{"formula": "fluorinated anatase TiO2(101), with 5.2 terminal F and 5.2 bridging F per nm²", "case": "etch step *TiF2 + *O + HF(g) + H2O(g) → *TiF2-F + *O-H + H2O(g), where F is shared with Ti (HF splitting its H-F bond over TiF2 and O, with H2O as the proton's relay), 1.16 nm² surface cell", "xc": "r2SCAN+rVV10", "zero-point-energy correction to the reactant co-adsorption energy before reaction [eV]": 0.17, "ZPVE correction to ΔE_rxn (separated products relative to separated reactants) [eV]": 0.14}